DFT results

Calculations on orthorhombic LaF3 [#62] with DFT-PBE yield a ρ of 5.53 g/cc and an E_coh of 6.07 eV per atom. In experiments on LaF3 (P-3c1), the density is 5.94 g/cm³ (given as specific gravity) and the cohesive energy is 6.13 eV per atom (heats of formation).